Task: estimate the HSE06@PBE result for Zn4S2SeTe (P3m1) (P3m1 order with 20% unlike pairs).
Answer: calculated band gap E<sub>g</sub> 1.08 eV